Calculated properties

| crystal | space group | functional | result |
|---|---|---|---|
| LiHgPd2F8 | C2/m | r2SCAN shifted to the HSE06 gap | computed absorption onset relative to the band gap 0.00 eV; energy at which direct absorption first reaches 10 per micrometre 0.49 eV; ideal solar cell efficiency for a 0.5 μm thick absorber with direct absorption only 11.3 % |
| tetragonal BiThTe | P4/nmm, No. 129 | r2SCAN+rVV10 | mean atoms-in-molecules (AIM) basin volume for Bi 31.1 Å^3; mean atoms-in-molecules (AIM) basin volume for Th 24.5 Å^3; mean atoms-in-molecules (AIM) basin volume for Te 37.6 Å^3 |
| Cs3Tb2DyS6 | C2/m | r2SCAN+rVV10 | conduction-band density-of-states effective mass 1.2 m0; effective conduction band density of states (300 K) 3.1e+19 per cm³; gap to the next-higher conduction band 0.58 eV; effective hole mass 0.98 m0; hole DOS mass m_dh 1.9 m0; effective DOS N_v (T = 300 K) 6.4e+19 per cm³ |
| monoclinic NiPdGaF6 | C2/c, No. 15 | r2SCAN+U | mean atoms-in-molecules (AIM) basin volume for Ni 9.0 Å^3; mean atoms-in-molecules (AIM) basin volume for Pd 21.1 Å^3; mean atoms-in-molecules (AIM) basin volume for Ga 6.6 Å^3; mean atoms-in-molecules (AIM) basin volume for F 13.8 Å^3 |
| MAX-phase Zr2GaC | - | r2SCAN meta-GGA | average QTAIM charge of Zr 1.65 e; average QTAIM charge of Ga -1.10 e; average QTAIM charge of C -2.20 e |
| orthorhombic PbErCuSe3 | Pnma, No. 62 | r2SCAN shifted to the HSE06 gap | static refractive index n(0) 3.06; ε_inf 9.37; real refractive index (589 nm) 3.54; long-wavelength birefringence 0.100; birefringence value (Δn) at λ = 589 nm 0.206; energy at which direct absorption first reaches 1 per micrometre 2.20 eV |
| monoclinic K2FeP2O6 | C2/m, No. 12 | HSE06 hybrid DFT | computed energy gap 4.05 eV |
| monoclinic Sb3O(PO4)3 | P2_1/m, No. 11 | HSE06 hybrid DFT | computed energy gap 2.45 eV |